DFT results

A (211)-oriented surface of Cu2InO4 (I41/a) (terminated by Cu over O, from the bulk band edges) was studied in HSE06 hybrid DFT, where its valence band maximum below the vacuum level equals 6.62 eV.
Within HSE06 hybrid DFT, a (10-12)-oriented surface of 6H-BTO (terminated by 2 O over half a plane of Ba4O4, Ti and O, from the bulk band edges) is found to have a valence band maximum below the vacuum level of 6.10 eV.
Within r2SCAN meta-GGA, a (100)-oriented surface of L12 LuAl3 (Pm-3m) (terminated by LuAl over 2 Al and, on the other side, terminated by 2 Al over LuAl) is found to have a surface energy γ̄ (mean of top and bottom surfaces) of 1.41 J/m² and an average isotropic surface stress (positive = tensile) of 1.8 N/m.
Mg on the La site in LaV3O9 (P21/m) was studied in DD-RSH-CAM, where its transition level (+/−) above Ev equals 2.15 eV and its transition level (+/−) below Ec equals 3.52 eV.
Within r2SCAN on a learned potential's paths, Ca_{i} migration in powellite (calcium molybdate) (ion charge: 2, path: the easiest) is found to have a migration barrier of 0.57 eV.
A F-site vacancy in SrZr6O2F22 (P63mc) (Wyck. 2a, frac. coords. 0 0 0.31) was studied in DD-RSH-CAM (remark: The perfect crystal gains by a distortion that a defect or a carrier set off in another calculation, so it is probably unstable at 0 K, and these numbers are for the undistorted form), where its donor level (+/0) above Ev equals 7.92 eV, its donor level (+/0) below Ec equals 1.34 eV, its acceptor level (0/−) above Ev equals 8.41 eV and its acceptor level (0/−) below Ec equals 0.84 eV.
Li on the Mg site in wurtzite-derived Mg2SbN3 (at the chemical potentials of the host's decomposition phases) was studied in r2SCAN with HSE06 band edges (remark: further charges may be stable), where its midgap formation energy equals 2.06 eV.
Within HSE06 hybrid DFT, the F self-interstitial in PNF2 (Cmc21) is found to have a donor level (+/0) above Ev of 1.40 eV, a donor level (+/0) below Ec of 6.26 eV, an acceptor level (0/−) above Ev of 2.15 eV and an acceptor level (0/−) below Ec of 5.51 eV.
Ta on the Zr site in zirconium pyrophosphate (Pnnm) was studied in r2SCAN with HSE06 band edges (remark: further charges may be stable; The perfect crystal gains by a distortion that a defect or a carrier set off in another calculation, so it is probably unstable at 0 K, and these numbers are for the undistorted form), where its donor level (+/0) above Ev equals 4.75 eV and its donor level (+/0) below Ec equals 1.32 eV.
Within r2SCAN+rVV10 with HSE06 band edges, a H interstitial defect in cinnabar-type mercury selenide (P3221) (remark: further charges may be stable) is found to have a transition level (+/−) above Ev of 1.35 eV and a transition level (+/−) below Ec of 0.07 eV.
Within r2SCAN meta-GGA, a dilute Co solute in Ca4Ni3C5 (C2/m) (remark: it replaces Ni; with a chemical potential of -0.28 eV for the replaced atom) is found to have a dissolution energy from the elemental solute of 0.13 eV.
Within r2SCAN+U, a (01-15)-oriented surface of barium nickel vanadate (R-3) (terminated by O over 2 O) is found to have an energy of occupied surface states above the valence band maximum of 0.19 eV and an isotropic surface stress f (tensile positive) of 1.1 N/m.
Antisite N on the Al sublattice in ordered Ga0.25Al0.75N (P-43m) was studied in HSE06 hybrid DFT, where its double acceptor level (−/2−) above Ev equals 4.12 eV and its double acceptor level (−/2−) below Ec equals 0.51 eV.
Within r2SCAN+rVV10, a (310)-oriented surface of ordered GeTe0.8Se0.2 (I4/mmm) (terminated by Ge5Te4Se over Ge5Te4Se) is found to have a surface energy γ of 0.38 J/m².
Within r2SCAN+rVV10 with HSE06 band edges, a Cd-site vacancy in ordered CdTe0.25Se0.25S0.5 (I-42m) is found to have a zero-phonon line for hole capture in charge state -2 of 0.92 eV, a relaxation energy for hole capture in charge state -2 of 0.22 eV, a mean phonon energy Eph for capture of a hole by the -2 charge state of 8 meV, a lower bound on the electron–phonon coupling strength (Huang–Rhys S) for hole capture at defect charge -2 of 28.7, a classical activation energy for non-radiative capture of a hole by the defect with charge -2 of 0.55 eV and a photoluminescence peak energy for radiative recombination of a valence-band hole with the defect in charge state -2 of 0.70 eV.
Within r2SCAN with HSE06 band edges, the O self-interstitial in berlinite (aluminium phosphate) (P3121) (defect formation energy minimized over growth conditions) is found to have a charge-state +2 formation energy (EF at the VB maximum) of 2.96 eV, a charge-state +1 formation energy (EF at the VB maximum) of 2.20 eV, a charge-state 0 formation energy (EF at the VB maximum) of 3.52 eV, a charge-state -1 formation energy (EF at the VB maximum) of 7.46 eV and a charge-state -2 formation energy (EF at the VB maximum) of 11.72 eV.